Simulation summary

Crystal  Space group  Case  Theory  Remark  Lowest optical phonon at the zone centre (negative if imaginary) [cm⁻¹]
Cr2Ge2STe3  R3m  -  SevenNet-0 (machine-learned potential)  doubtful: it relaxed to a cell whose proportions differ from the given one's by over 8%  38.28
L10 CoPt  P4/mmm  -2% uniaxial strain along [001]  r2SCAN meta-GGA  -  162.8